Simulation summary

| compound | space group | functional | result |
|---|---|---|---|
| Nd2BiO2 | I4/mmm | r2SCAN | stiffness coefficient c11 128 GPa; stiffness coefficient c12 61.1 GPa; stiffness coefficient c13 36.8 GPa; stiffness coefficient c33 106 GPa; stiffness coefficient c44 23.8 GPa; stiffness coefficient c66 50.9 GPa |
| Pd3Cu2Au4 | C2/m | r2SCAN | R(450 nm) 53 %; R(550 nm) 58 %; R(633 nm) 62 %; R(650 nm) 63 % |